Calculated properties

Compound & Space group & Method & Result \\
\hline
orthorhombic Ce2 S2 Se1 & Immm & r²SCAN+rVV10 & electron band mass 1.30 m₀ \\
PdIBr4 & P-1 & r²SCAN+rVV10 & m$_{h}$* (25° from a) 3.7 m₀; effective hole mass 9° away from the [11$\bar{1}$] direction 13 m₀ \\
orthorhombic Er2 S5 Zr1 & Pnma & r²SCAN & B/G 1.88; longitudinal wave velocity 5.12 km s⁻¹; transverse sound velocity 2.85 km s⁻¹; average elastic wave velocity v$_{m}$ 3.18 km s⁻¹; T$_{D}$ 349 K; glass limit of κ$_{lat}$ 0.82 W/m·K \\
Mo6AlSi & Pm-3 & r²SCAN & average Bader charge of Mo -0.10 e; average Bader charge of Al 1.23 e; average Bader charge of Si -0.65 e \\